DFT results

Interstitial H next to a Ga-site vacancy in GaP (gallium phosphide) (charge 0, spin 1, about C3v symmetry, nucleus: H with 1 P at 1.41 Å, part of the defect, 2.86 Å from the atom with the most spin) was studied in r2SCAN on HSE06 geometries, where its isotropic ¹H hyperfine coupling a equals 0.56 MHz, its axial ¹H hyperfine coupling b (A∥ = a + 2b) equals 0.69 MHz and its net spin on the atom (in its Voronoi cell) equals 0.036 electrons.
Interstitial H next to a substitutional Ga impurity at the Hf site in ordered Hf₀.₅Zr₀.₅O₂ (space group Pc, No. 7) (polar orthorhombic phase, Hf and Zr in alternate (001) planes, charge +1, spin 1/2, about C1 symmetry, nucleus: H with 1 O at 0.98 Å and 1 Zr at 2.42 Å, part of the defect, 3.43 Å from the atom with the most spin) was studied in HSE06 (remark: a lower, rearranged state exists), where its isotropic ¹H hyperfine coupling a equals 0.06 MHz, its axial ¹H hyperfine coupling b (A∥ = a + 2b) equals 1.61 MHz and its net spin on the atom (in its Voronoi cell) equals 0.001 electrons.
Within DD-PBE0 on HSE06 geometries, Zn on Al's site next to interstitial H in α-Al2O3 (space group R-3c) (charge +1, spin 1/2, about C1 symmetry, nucleus: H with 1 O at 0.99 Å, part of the defect, 2.52 Å from the atom with the most spin) is found to have an isotropic ¹H hyperfine coupling a of 0.45 MHz, an axial ¹H hyperfine coupling b (A∥ = a + 2b) of 3.54 MHz and a net spin on the atom (in its Voronoi cell) of -0.001 electrons.
Within PBEsol on HSE06 geometries, interstitial H next to a substitutional P impurity at the Si site in β-SiC (3C polytype, charge +1, spin 1/2, about C3v symmetry, nucleus: H with 1 C at 1.09 Å and 1 P at 1.72 Å, part of the defect, 1.72 Å from the atom with the most spin) (remark: this charge is never the stable one) is found to have an isotropic ¹H hyperfine coupling a of -4.05 MHz, an axial ¹H hyperfine coupling b (A∥ = a + 2b) of 10.5 MHz and a net spin on the atom (in its Voronoi cell) of 0.035 electrons.
Within PBEsol on HSE06 geometries, interstitial H next to a substitutional P impurity at the Si site in zircon-type ZrSiO₄ (charge -1, spin 1/2, about C1 symmetry, nucleus: H with 1 P at 1.38 Å, part of the defect, 5.06 Å from the atom with the most spin) (remark: this charge is never the stable one) is found to have an isotropic ¹H hyperfine coupling a of 1.40 MHz, an axial ¹H hyperfine coupling b (A∥ = a + 2b) of 0.59 MHz and a net spin on the atom (in its Voronoi cell) of 0.004 electrons.
Within r2SCAN on HSE06 geometries, interstitial H next to a substitutional Sc impurity at the Hf site in baddeleyite-type HfO₂ (charge +1, spin 1/2, about C1 symmetry, nucleus: H with 1 O at 0.98 Å and 1 Sc at 2.27 Å, part of the defect, 2.67 Å from the atom with the most spin) is found to have an isotropic ¹H hyperfine coupling a of 0.18 MHz, an axial ¹H hyperfine coupling b (A∥ = a + 2b) of 2.45 MHz and a net spin on the atom (in its Voronoi cell) of -0.001 electrons.
Within HSE06, interstitial H next to a substitutional In impurity at the Sn site in rutile SnO₂ (space group P4₂/mnm, No. 136) (charge +1, spin 1/2, about C1 symmetry, nucleus: H with 1 O at 0.98 Å, part of the defect, 3.47 Å from the atom with the most spin) is found to have an isotropic ¹H hyperfine coupling a of 0.03 MHz, an axial ¹H hyperfine coupling b (A∥ = a + 2b) of 1.65 MHz and a net spin on the atom (in its Voronoi cell) of 0.000 electrons.
Within PBEsol on HSE06 geometries, interstitial H next to a substitutional C impurity at the B site in hexagonal BN (at the measured lattice, charge +1, spin 1/2, about C3v symmetry, nucleus: H with 1 C at 1.20 Å, part of the defect and with the most spin) (remark: this charge is never the stable one) is found to have an isotropic ¹H hyperfine coupling a of 383 MHz, an axial ¹H hyperfine coupling b (A∥ = a + 2b) of 13.7 MHz and a net spin on the atom (in its Voronoi cell) of 0.149 electrons.
Interstitial H next to a substitutional Al impurity at the Si site in zircon-type HfSiO₄ (charge -1, spin 1/2, about C1 symmetry, nucleus: H with 4 O at 1.90 to 2.13 Å, 1 Al at 1.93 Å and 1 Si at 1.95 Å, part of the defect and with the most spin) was studied in HSE06 (remark: this charge is never the stable one), where its isotropic ¹H hyperfine coupling a equals 1224 MHz, its axial ¹H hyperfine coupling b (A∥ = a + 2b) equals -6.34 MHz, its net spin on the atom (in its Voronoi cell) equals 0.603 electrons, its net s spin on the atom (in its PAW sphere) equals 0.320 electrons and its net p spin on the atom (in its PAW sphere) equals 0.002 electrons.